the reaction cyclo[C(C(C)(CH3))CHCHC(CH3)CHCH]* → cyclo[C(C(C)(CH3))CHCHC(CH2)CHCH]* + H* on Ru(0001); harmonic transition-state theory on RPBE//rev-vdW-DF2; log10(k$_f$/s⁻¹) at 200 °C 6.5; log10(k$_f$/s⁻¹) at 300 °C 7.5; log10(k$_f$/s⁻¹) at 400 °C 8.3; log₁₀(k_−1/s⁻¹), reverse step, per site with θ = 1 for each reacting adsorbate, T = 300 °C 5.9
the reaction MoO(OH)* → MoO2* + H* on Mo(321); harmonic transition-state theory on optB88-vdW//rev-vdW-DF2 (remark: the same calculation in rev-vdW-DF2 missed its lab check on barriers); log10(k$_f$/s⁻¹) at 200 °C 9.6; log10(k$_f$/s⁻¹) at 300 °C 10.2; log10(k$_f$/s⁻¹) at 400 °C 10.6; log₁₀(k_−1/s⁻¹), reverse step, per site with θ = 1 for each reacting adsorbate, T = 300 °C -2.4
HCOO* → HCO* + O* on Rh(211); harmonic transition-state theory on r2SCAN+rVV10//rev-vdW-DF2 (remark: the same calculation in rev-vdW-DF2 missed its lab check on barriers; the slab's lower magnetic state isn't used); log10(k$_f$/s⁻¹) at 200 °C -3.2; log10(k$_f$/s⁻¹) at 300 °C -0.5; log10(k$_f$/s⁻¹) at 400 °C 1.4; log₁₀(k_−1/s⁻¹), reverse step, per site with θ = 1 for each reacting adsorbate, T = 300 °C 1.9
CH$_3$CH(CH$_2$)OH* → CH$_2$CH(CH$_2$)OH* + H* on Ir(111); harmonic transition-state theory on r2SCAN+rVV10//rev-vdW-DF2 (remark: the same calculation in rev-vdW-DF2 missed its lab check on barriers); log10(k$_f$/s⁻¹) at 200 °C 8.4; log10(k$_f$/s⁻¹) at 300 °C 9.1; log10(k$_f$/s⁻¹) at 400 °C 9.6; log₁₀(k_−1/s⁻¹), reverse step, per site with θ = 1 for each reacting adsorbate, T = 300 °C 5.0